Ti2PtAl3 (space group Cmmm), (010) surface plane, film thickness 12.0 Å; DFT-PBEsol; work function: 4.15 eV
RbMgCrF6 (space group P312), (11-20) surface plane, film thickness 7.8 Å; DFT-r2SCAN; surface energy: 0.73 J/m2
Sr2Au4GaAl3 (space group P-4m2); DFT-r2SCAN; lattice constant a: 4.494 Å; lattice constant c: 10.51 Å
LaYSb (space group P4/nmm); DFT-r2SCAN; bulk modulus: 60 GPa
Pu (space group Fddd), (010) surface plane, film thickness 6.9 Å; DFT-HSE06; density of states within about 0.2 eV of the Fermi level: 1.275 states/eV per atom
FePdP (space group P4/nmm), phosphorus-site arsenic, 1/8 substitution; PBEsol+DMFT; largest lasting moment of a d shell in the paramagnet: 0.544 μB; largest instantaneous moment of a d shell: 1.735 μB
Au4CuGa (space group Cmmm), (010) surface plane, film thickness 10.9 Å; HISS+SOC; density of states within about 0.2 eV of the Fermi level: 0.295 states/eV per atom
BaIrGe3 (space group I4mm), germanium-site lead (4-fold site), 1/15 substitution; optB88-vdW; density of states within about 0.4 eV of the Fermi level: 0.430 states/eV per atom
MnFeS3 (space group P21/m); DFT-PBEsol; net magnetic moment: 0.66 μB/atom
GdP5 (space group P21/m), (001) surface plane, film thickness 15.5 Å; DFT-HSE06; ionization energy: 5.11 eV
PdAuIn2 (space group Fm-3m); r2SCAN+rVV10; formation energy: -0.33 eV/atom
half-Heusler VRuSb, (110) surface plane, film thickness 12.7 Å; DFT-PBEsol; surface energy: 1.90 J/m2